First-principles data

| crystal | space group | system | method | remark | result | experiment |
|---|---|---|---|---|---|---|
| BiPO4 | Cmcm | Se atom occupying an O lattice site (site 2 of 2), 6.25% Se | DFT-HSE06 | - | mean distance from the doped site to its nearest neighbour 2.192 Å; change in volume per atom 12.68 % | - |
| magnesium nickel oxide (MgNi4O8) | R-3m | Ag atom occupying a Ni lattice site (site 2 of 2), 1 in 8 | DFT-r2SCAN | doubtful: the moment doesn't fit the electron count, so bands are partly filled on this k-mesh | net spin moment of the cell 3.818 μB; largest spin moment on one atom 1.681 μB | - |
| Ta3Nb8 | C2/m | - | DFT-r2SCAN | - | lattice constant a 13.58 Å; lattice constant b 4.671 Å; lattice constant c 7.216 Å; β of the conventional cell 120.0 ° | - |
| BiSeO3Cl | P212121 | Sb atom occupying a Se lattice site, 1 in 4 | r2SCAN+D3(BJ) | - | net spin moment of the cell 1 μB; largest spin moment on one atom 0.164 μB | - |
| calcium rhodium silver nitride (Ca2RhAgN) | P4/mmm | Cd atom occupying a Ca lattice site, 1 in 12 | HSEsol | - | density of states within about 0.4 eV of the Fermi level 0.299 states/eV per atom | - |
| Zr-V-Mo compound ZrV4Mo | F-43m | neutral Zr-site vacancy, 24-atom cell | DFT-HSE06 | - | density of states within about 0.4 eV of the Fermi level 0.921 states/eV per atom | - |
| chalcopyrite AlGaAs2 (110) surface | - | 10.0 Å film | DFT-HSE06 | - | calculated smallest direct gap 1.960 eV | - |
| TiW | Pmmn | neutral Ti vacancy (next to 8 Ti and 6 W), 32-atom cell, Ti-rich | DFT-r2SCAN | - | defect formation energy 2.6 eV | - |
| Ti-Nb compound Ti2Nb | I4/mmm | (001) slab, 17.5 Å film | DFT-r2SCAN | - | surface energy 1.7 J/m² | - |
| Au-In compound Au6In | P4/mmm | Ga atom occupying an In lattice site, 1 in 4 | DFT-r2SCAN | doubtful | density of states within about 0.4 eV of the Fermi level 0.305 states/eV per atom | - |
| Zr5C4N | Immm | - | PET-OMAD-S (machine-learned potential) | - | volume 13 Å³ per atom | - |
| Mg-Sc-Cu-Ga compound MgScCu2Ga2 | P-3m1 | - | DFT-HSE06 | - | density of states within about 0.4 eV of the Fermi level 0.344 states/eV per atom | - |
| Co-Pt compound Co4Pt5 | I4/mmm | Fe atom occupying a Pt lattice site (next to 8 Co and 4 Pt), 1 in 15 | DFT-PBEsol | - | density of states within about 0.4 eV of the Fermi level 1.088 states/eV per atom; spin polarisation near the Fermi level -42.50 %; net spin moment of the cell 30.51 μB; largest spin moment on one atom 2.966 μB | - |
| MgSiPAs | Cc | (010) surface, 4.1 Å film | DFT (LDA) | - | electron affinity 4.4 eV | - |
| Bi-Pd compound Bi2Pd | Fm-3m | neutral Bi-site vacancy, 24-atom cell, Pd-rich | MS-B86bl | doubtful: it includes the strain energy of another functional's geometry | defect formation energy 0.9 eV | - |
| Ga-III | - | - | DFT-r2SCAN | - | lattice constant a 2.809 Å; lattice constant c 4.523 Å; density 6.488 g/cm³; mean distance to the nearest neighbour 2.809 Å; shortest distance between two atoms 2.809 Å | Ga (face-centred orthorhombic, Cmce): density = 5.91 g/cm³ (293 K) |
| nickel copper antimonide (NiCuSb2) | P-3m1 | (10-10) slab, 10.5 Å film | DFT-r2SCAN | - | mean distance to the nearest neighbour 2.528 Å; distance between the film's outermost nuclei 9.075 Å; shortest distance between two atoms 2.478 Å | - |
| Mg-Ag-In compound Mg2Ag3In | Cmmm | neutral interstitial C atom, 36-atom cell | DFT-r2SCAN | - | density of states within about 0.4 eV of the Fermi level 0.258 states/eV per atom | - |
| calcium iodide (CaI2) | R-3m | Te atom occupying an I lattice site, 1 in 24 | DFT (LDA) | - | net spin moment of the cell 1 μB | - |
| barium strontium silver phosphide (BaSrAg2P2) | P-3m1 | Te atom occupying a P lattice site, 1 in 8 | rVV10 | doubtful: it includes the strain energy of another functional's geometry | substitution energy 0.1 eV | - |
| Pb2SeTe (110) surface | P4/nmm | 9.4 Å film | DFT-PBEsol | - | electron affinity 3.8 eV | - |
| infinite-layer CuCaO2 | - | Sc atom occupying a Cu lattice site, 1 in 8 | MACE-MPA-0 (machine-learned potential) | - | substitution energy -5.0 eV | - |
| Ag2SrSbAs (100) surface | P4/nmm | 6.9 Å film | DFT-PBEsol | - | surface energy 0.7 J/m² | - |
| zirconium nickel germanide (Zr4NiGe) | I422 | neutral interstitial C atom, 24-atom cell, from the pure elements | r2SCAN+SOC | doubtful: it includes the strain energy of another functional's geometry | defect formation energy -0.5 eV | - |